crystal; symmetry; theory; minimum optical phonon frequency ω_min at the Γ point (imaginary modes negative) [cm⁻¹]
LaGdNi4Ga2; P-6m2, No. 187; PET-OMat-S (machine-learned potential); 57.13